bare Cu(111), (ethylcyclopentadienyl)(pyrrolyl)ruthenium adsorbed on a full inhibitor layer of butanethiol (bound by BuSH → C4H9S* + ½ H2; 6.1 per nm²), less one molecule per cell,, 1.48 nm² cell by transition-state theory on r2SCAN+rVV10 (remark: not checked against measurements; with estimated vibrations) => 150 °C rate constant for desorption as the intact molecule, as log10(k/s⁻¹) 11.9
(0001)-oriented β-Si<sub>3</sub>N<sub>4</sub> surface functionalized with chlorine at 6.0 atoms/nm² and NH at 6.0 groups/nm², RuO4 adsorbed, 1.50 nm² cell by transition-state theory on optB88-vdW//r2SCAN+rVV10 (remark: not checked against measurements) => 150 °C rate constant for desorption as the intact molecule, as log10(k/s⁻¹) 12.5, 250 °C rate constant for desorption as the intact molecule, as log10(k/s⁻¹) 13.0
a-HfO<sub>2</sub> with an OH site density of 6.7 sites/nm², tetrakis(dimethylamido)hafnium adsorbed on a full inhibitor layer of 1-hexyne (bound by BuCCH + OH* → C6H9* + H2O; 5.0 per nm²), less one molecule per cell,, 1.19 nm² cell by transition-state theory on rev-vdW-DF2//r2SCAN+rVV10 (remark: not checked against measurements; one patch of a glass that a learned potential made; with estimated vibrations) => 150 °C rate constant for desorption as the intact molecule, as log10(k/s⁻¹) 12.2
distorted bare cubic TaN(100) surface, tetrakis(dimethylamido)hafnium adsorbed on a full inhibitor layer of ethanol (bound by EtOH → C2H5O* + ½ H2; 7.8 per nm²), 1.54 nm² cell by transition-state theory on optB88-vdW//r2SCAN+rVV10 (remark: not checked against measurements; its electronic state is in doubt; the ideal slab's distortion is peculiar to this cell; with estimated vibrations) => 150 °C rate constant for desorption as the intact molecule, as log10(k/s⁻¹) 11.1, 250 °C rate constant for desorption as the intact molecule, as log10(k/s⁻¹) 12.7
amorphous MoO<sub>3</sub> with 4.1 OH/nm² (model of the native oxide on Mo), MoO2Cl2 adsorbed on a full inhibitor layer of ethanol (bound by EtOH + OH* → C2H5O* + H2O; 3.4 per nm²), 1.46 nm² cell by transition-state theory on rev-vdW-DF2//r2SCAN+rVV10 (remark: not checked against measurements; one patch of a glass that a learned potential made; with estimated vibrations) => 250 °C rate constant for desorption as the intact molecule, as log10(k/s⁻¹) 12.2
clean (110) surface of molybdenum, H2 adsorbed on a full inhibitor layer of N,N-dimethylaniline (bound by PhNMe2 → C8H10N* + ½ H2; 2.0 per nm²), 1.54 nm² cell by transition-state theory on rev-vdW-DF2//r2SCAN+rVV10 (remark: r2SCAN+rVV10 missed its lab check on layers' densities and losses) => 150 °C rate constant for desorption as the intact molecule, as log10(k/s⁻¹) 12.5, 250 °C rate constant for desorption as the intact molecule, as log10(k/s⁻¹) 12.5, 350 °C rate constant for desorption as the intact molecule, as log10(k/s⁻¹) 12.4, 450 °C rate constant for desorption as the intact molecule, as log10(k/s⁻¹) 12.3
bare Ru(0001), trihydrido(trimethylamine)aluminium adsorbed on a full inhibitor layer of butanethiol (bound by BuSH → C4H9S* + ½ H2; 5.7 per nm²), less one molecule per cell,, 1.57 nm² cell by transition-state theory on rev-vdW-DF2//r2SCAN+rVV10 (remark: not checked against measurements; with estimated vibrations) => 150 °C rate constant for desorption as the intact molecule, as log10(k/s⁻¹) 12.5
bare TiN(100), bis(ethylcyclopentadienyl)ruthenium adsorbed on a full inhibitor layer of 1-octanethiol (bound by OctSH → C8H17S* + ½ H2; 5.6 per nm²), less one molecule per cell,, 1.78 nm² cell by transition-state theory on r2SCAN+rVV10 (remark: not checked against measurements; the reference layer relaxed to a lower form; with estimated vibrations) => 150 °C rate constant for desorption as the intact molecule, as log10(k/s⁻¹) 12.8
clean (110) surface of tungsten, (cyclopentadienyl)trimethoxohafnium adsorbed on a full inhibitor layer of aniline (bound by aniline → C6H6N* + ½ H2; 2.7 per nm²), less one molecule per cell,, 1.48 nm² cell by transition-state theory on optB88-vdW//r2SCAN+rVV10 (remark: not checked against measurements; with estimated vibrations) => 150 °C rate constant for desorption as the intact molecule, as log10(k/s⁻¹) 11.8
a-WO<sub>3</sub> with 4.1 OH/nm² (W native oxide model), MoO2Cl2 adsorbed on a full inhibitor layer of 3-hexyne (bound by hexyne + H* → C6H11*; 2.7 per nm²), 1.46 nm² cell by transition-state theory on optB88-vdW//r2SCAN+rVV10 (remark: not checked against measurements; one patch of a glass that a learned potential made; with estimated vibrations) => 250 °C rate constant for desorption as the intact molecule, as log10(k/s⁻¹) 11.4, 400 °C rate constant for desorption as the intact molecule, as log10(k/s⁻¹) 12.5, 550 °C rate constant for desorption as the intact molecule, as log10(k/s⁻¹) 13.2
a-SiO<sub>2</sub> with an OH site density of 4.1 sites/nm², (tert-butylimido)tris(dimethylamido)tantalum adsorbed on a full inhibitor layer of (dimethylamino)trimethylsilane (bound by SiMe3(NMe2) + H* → SiC3H9* + C2H7N; 2.8 per nm²), 1.45 nm² cell by transition-state theory on optB88-vdW//r2SCAN+rVV10 (remark: not checked against measurements; one patch of a glass that a learned potential made; the slab has a lower form; with estimated vibrations) => 150 °C rate constant for desorption as the intact molecule, as log10(k/s⁻¹) 10.0, 250 °C rate constant for desorption as the intact molecule, as log10(k/s⁻¹) 11.9, 350 °C rate constant for desorption as the intact molecule, as log10(k/s⁻¹) 13.1
wurtzite CoO(0001) with 5.7 bridging OH per nm² (a model of cobalt's native oxide), carrying the product of O-H* + Mo(NMe2)4 → O-Mo(NMe2)3* + HNMe2, H2 adsorbed, 1.40 nm² cell by transition-state theory on HSE06-D3(BJ)//r2SCAN+rVV10 (remark: not checked against measurements; the precursor's own reaction is doubtful; the reference surface relaxed to a lower form) => 150 °C rate constant for desorption as the intact molecule, as log10(k/s⁻¹) 12.9, 250 °C rate constant for desorption as the intact molecule, as log10(k/s⁻¹) 13.0, 350 °C rate constant for desorption as the intact molecule, as log10(k/s⁻¹) 13.0, 450 °C rate constant for desorption as the intact molecule, as log10(k/s⁻¹) 13.1
AlN(0001), with NH2 on three in four of the top Al atoms and NH3 on the rest, carrying the product of N-H* + Ru(acac)2(CO)2 → N-Ru(acac)(CO)2* + Hacac, H2 adsorbed, 1.00 nm² cell by transition-state theory on optB88-vdW//r2SCAN+rVV10 (remark: not checked against measurements; the polar slab has an unscreened field; the precursor's own reaction is doubtful) => 150 °C rate constant for desorption as the intact molecule, as log10(k/s⁻¹) 12.9, 250 °C rate constant for desorption as the intact molecule, as log10(k/s⁻¹) 12.9, 350 °C rate constant for desorption as the intact molecule, as log10(k/s⁻¹) 12.9, 450 °C rate constant for desorption as the intact molecule, as log10(k/s⁻¹) 12.9
Ge(100)-(2×1), with one H on each dimer atom, aniline adsorbed, 1.28 nm² cell by transition-state theory on r2SCAN+rVV10 (remark: not checked against measurements) => 150 °C rate constant for desorption as the intact molecule, as log10(k/s⁻¹) 12.7
amorphous Al2O3 with 7.2 OH per nm², GaCl3 adsorbed on a full inhibitor layer of (dimethylamino)trimethylsilane (bound by SiMe3(NMe2) + H* → SiC3H9* + C2H7N; 2.7 per nm²), less one molecule per cell,, 1.11 nm² cell by transition-state theory on ωB97M-V//r2SCAN+rVV10 (remark: not checked against measurements; one patch of a glass that a learned potential made; the slab has a lower form; with estimated vibrations) => 150 °C rate constant for desorption as the intact molecule, as log10(k/s⁻¹) -7.6, 250 °C rate constant for desorption as the intact molecule, as log10(k/s⁻¹) -2.7, 350 °C rate constant for desorption as the intact molecule, as log10(k/s⁻¹) 0.7
amorphous Ta<sub>2</sub>O<sub>5</sub> carrying chemisorbed O-MoH(C<sub>5</sub>H<sub>5</sub>)<sub>2</sub>* (from MoCp2H2 + O-H*, H<sub>2</sub> eliminated), 4.7 OH per nm², H2 adsorbed, 1.27 nm² cell by transition-state theory on r2SCAN+rVV10 (remark: not checked against measurements; one patch of a glass that a learned potential made; the precursor's own reaction is doubtful; the slab has a lower form) => 350 °C rate constant for desorption as the intact molecule, as log10(k/s⁻¹) 13.0, 450 °C rate constant for desorption as the intact molecule, as log10(k/s⁻¹) 13.0
amorphous TiO2 with 4.1 OH per nm², carrying the product of Ru(acac)2(CO)2 → Ru(acac)2(CO)* + CO, H2 adsorbed, 1.46 nm² cell by transition-state theory on optB88-vdW//r2SCAN+rVV10 (remark: not checked against measurements; one patch of a glass that a learned potential made) => 450 °C rate constant for desorption as the intact molecule, as log10(k/s⁻¹) 13.1
NH<sub>2</sub>/H-terminated Si(100)-(2×1) (one of each per dimer, all NH<sub>2</sub> on the same side of the dimer row), tetrakis(dimethylamido)hafnium adsorbed on a full inhibitor layer of butanethiol (bound by BuSH + NH2* → C4H9S* + NH3; 3.4 per nm²), 1.18 nm² cell by transition-state theory on r2SCAN+rVV10 (remark: not checked against measurements; with estimated vibrations) => 150 °C rate constant for desorption as the intact molecule, as log10(k/s⁻¹) 12.6
2×1 reconstruction of the Si<sub>0.5</sub>Ge<sub>0.5</sub> (100) surface terminated with one hydrogen per dimerized atom, Si3H8 adsorbed, 1.22 nm² cell by transition-state theory on optB88-vdW//r2SCAN+rVV10 (remark: not checked against measurements; one random arrangement of the alloy) => 150 °C rate constant for desorption as the intact molecule, as log10(k/s⁻¹) 11.1, 250 °C rate constant for desorption as the intact molecule, as log10(k/s⁻¹) 12.3, 350 °C rate constant for desorption as the intact molecule, as log10(k/s⁻¹) 13.0
pristine NiAl(110), tetrakis(dimethylamido)hafnium adsorbed on a full inhibitor layer of butanethiol (bound by BuSH → C4H9S* + ½ H2; 6.5 per nm²), less one molecule per cell,, 0.92 nm² cell by transition-state theory on rev-vdW-DF2//r2SCAN+rVV10 (remark: not checked against measurements; the reference layer relaxed to a lower form; with estimated vibrations) => 150 °C rate constant for desorption as the intact molecule, as log10(k/s⁻¹) 11.6